Computed values

* Al₂O₃(0001) (R-3c)/NiCl₂(0001) (R-3m) interface: r2SCAN+rVV10 interfacial work of separation 0.381 J/m², shortest interatomic distance across the interface 2.67 Å, dipole-induced potential shift at the interface 0.406 eV
* C2/m Sc2Si2O7(010) on P-31m InSiTe3(0001): r2SCAN+rVV10 interfacial work of separation 0.383 J/m², shortest interatomic distance across the interface 3.06 Å, dipole-induced potential shift at the interface 0.0986 eV
* Ir(100) (Fm-3m)/VB(010) (Cmcm) interface: r2SCAN+rVV10 interfacial work of separation 6.36 J/m², shortest interatomic distance across the interface 2.30 Å, interfacial contact potential 1.79 eV
* Si(110) (Fd-3m)/ZnAs(010) (Pbca) interface: r2SCAN+rVV10 interfacial work of separation 2.05 J/m², shortest interatomic distance across the interface 2.31 Å, dipole-induced potential shift at the interface 0.586 eV
* NbN(100) (Fm-3m)/NaF(100) (Fm-3m) interface: r2SCAN+rVV10 (remark: this method failed a lab check: work of separation) interfacial work of separation 1.38 J/m²
* interface between Au(111) and In₂O₃(01−12) (corundum structure): r2SCAN+rVV10 (remark: this method failed a lab check: a work of adhesion's change between two substrates) interfacial work of separation 1.27 J/m², interfacial work of adhesion (bounded above by 2γ of the metal) 1.27 J/m², contact angle θ 87.7 °
* La₂O₂S(0001) (P-3m1)/Ge₂As₂Te₅(0001) (P-3m1) interface: r2SCAN+rVV10 interfacial work of separation 0.437 J/m², shortest interatomic distance across the interface 3.26 Å, dipole-induced potential shift at the interface -0.272 eV
* Fd-3m ZrMo2(100) on P-31m BaSb2O6(10-12): r2SCAN+rVV10 (remark: this method failed a lab check: work of separation) interfacial work of separation 4.37 J/m²
* IrO₂(110) (P4₂/mnm)/MgI₂(0001) (P-3m1) interface: r2SCAN+rVV10 (remark: this method failed a lab check: work of separation) interfacial work of separation 0.341 J/m²
* SrF₂(110) (Fm-3m)/KPrS₂(10-14) (R-3m) interface, coincidence cell 2: r2SCAN+rVV10 interfacial work of separation 0.814 J/m², shortest interatomic distance across the interface 2.46 Å, dipole-induced potential shift at the interface -1.02 eV
* interface between W(110) and MoN(10−11) (δ-MoN structure): r2SCAN+rVV10 interfacial work of separation 5.09 J/m², interfacial work of adhesion (bounded above by 2γ of the metal) 5.09 J/m², contact angle θ 72.5 °, interfacial separation 1.99 Å
* TbTe(100) (Fm-3m)/Pd(100) (Fm-3m) interface: r2SCAN+rVV10 interfacial work of separation 3.05 J/m², shortest interatomic distance across the interface 2.52 Å, interfacial contact potential -1.89 eV
* In₂O₃(110) (Ia-3)/CuBS₂(101) (I-42d) interface: r2SCAN+rVV10 interfacial work of separation 1.50 J/m², shortest interatomic distance across the interface 1.31 Å, dipole-induced potential shift at the interface -1.02 eV
* MgAg(110) (Pm-3m)/ZnF₂(110) (P4₂/mnm) interface: r2SCAN+rVV10 (remark: this method failed a lab check: work of separation) interfacial work of separation 1.02 J/m²
* SrSnO₃(010) (Pnma)/BaTiO₃(100) (Amm2) interface: r2SCAN+rVV10 interfacial work of separation 3.00 J/m², shortest interatomic distance across the interface 1.93 Å, dipole-induced potential shift at the interface -2.66 eV
* PbSe(110) (Fm-3m)/YScO₃(100) (Pnma) interface: r2SCAN+rVV10 interfacial work of separation 0.730 J/m², shortest interatomic distance across the interface 2.33 Å, dipole-induced potential shift at the interface 0.299 eV
* SnF₄(001) (I4/mmm)/CuAlTe₂(110) (I-42d) interface: r2SCAN+rVV10 interfacial work of separation 0.618 J/m², shortest interatomic distance across the interface 1.67 Å, dipole-induced potential shift at the interface 2.28 eV
* W(110) on C-ended WC(0001) (tungsten carbide structure): r2SCAN+rVV10 interfacial work of separation 8.58 J/m², interfacial work of adhesion (bounded above by 2γ of the metal) 7.82 J/m², contact angle θ 0 °, interfacial separation 1.44 Å
* BaPd(111) (Cmcm)/BaAg₂(011) (Imma) interface, coincidence cell 2: r2SCAN+rVV10 interfacial work of separation 0.974 J/m², shortest interatomic distance across the interface 2.74 Å, interfacial contact potential 0.354 eV
* P63/mmc Ti2AlC(0001) on P63/mmc Zr2N2S(0001): r2SCAN+rVV10 (remark: this method failed a lab check: work of separation) interfacial work of separation 3.64 J/m²
* MgF₂(101) (P4₂/mnm)/GeSe(100) (Pnma) interface, coincidence cell 2: r2SCAN+rVV10 interfacial work of separation 0.279 J/m², shortest interatomic distance across the interface 2.80 Å, dipole-induced potential shift at the interface -0.346 eV
* Fm-3m Xe(110) on R-3m RbTbS2(10-14): r2SCAN+rVV10 interfacial work of separation 0.126 J/m², shortest interatomic distance across the interface 3.65 Å, dipole-induced potential shift at the interface -0.187 eV
* GaSb(110) (F-43m)/Ba₄Ta₂O₉(0001) (P6₃/m) interface, coincidence cell 2: r2SCAN+rVV10 interfacial work of separation 0.451 J/m², shortest interatomic distance across the interface 2.03 Å, dipole-induced potential shift at the interface 2.16 eV
* MgCl₂(0001) (P-3m1)/PbTe(100) (Fm-3m) interface: r2SCAN+rVV10 interfacial work of separation 0.220 J/m², shortest interatomic distance across the interface 3.84 Å, dipole-induced potential shift at the interface -0.142 eV
* GeO₂(100) (P4₂/mnm)/Si₃N₄(11-20) (P6₃/m) interface: r2SCAN+rVV10 interfacial work of separation 1.91 J/m², shortest interatomic distance across the interface 1.61 Å, dipole-induced potential shift at the interface -0.585 eV
* NiB(110) (Cmcm)/HfO₂(111) (P2₁/c) interface: r2SCAN+rVV10 (remark: this method failed a lab check: work of separation) interfacial work of separation 1.35 J/m²
* Nb₆C₅(021) (C2/m)/MgF₂(101) (P4₂/mnm) interface: r2SCAN+rVV10 (remark: this method failed a lab check: work of separation) interfacial work of separation 1.19 J/m²
* Fm-3m CdF2(111) on I-42d MgGeP2(110): r2SCAN+rVV10 interfacial work of separation 1.06 J/m², shortest interatomic distance across the interface 1.89 Å, dipole-induced potential shift at the interface -0.498 eV
* MoTe₂(0001) (P6₃/mmc)/TlErS₂(0001) (R-3m) interface: r2SCAN+rVV10 interfacial work of separation 0.198 J/m², shortest interatomic distance across the interface 3.72 Å, dipole-induced potential shift at the interface 0.0219 eV
* Mo₂C(010) (Pbcn)/W₂C(010) (Pbcn) interface, coincidence cell 3: r2SCAN+rVV10 interfacial work of separation 7.61 J/m², shortest interatomic distance across the interface 2.10 Å, interfacial contact potential -0.325 eV
* R-3c Ga2O3(0001) on P63/mmc MoS2(0001): r2SCAN+rVV10 interfacial work of separation 0.484 J/m², shortest interatomic distance across the interface 2.72 Å, dipole-induced potential shift at the interface 0.660 eV
* Li₂S(110) (Fm-3m)/BaTiO₃(11-20) (R3m) interface: r2SCAN+rVV10 interfacial work of separation 1.21 J/m², shortest interatomic distance across the interface 2.01 Å, dipole-induced potential shift at the interface 1.16 eV